PBEsol on HSE06 geometries predicts that Zn replacing Ga paired with the As vacancy (Zn_{Ga}–V_{As}) in GaAs (gallium monoarsenide) (charge -1, spin 1/2, about Cs symmetry, nucleus: As with 4 Ga at 2.44 to 2.52 Å, 5.96 Å from the atom with the most spin, mean of 2 alike) (remark: this charge is never the stable one; the isotropic part lacks core polarization; in a test radical the isotropic part was over 25% off the all-electron value) has an isotropic ⁷⁵As hyperfine coupling a of 121 MHz and an axial ⁷⁵As hyperfine coupling b (A∥ = a + 2b) of 6.38 MHz.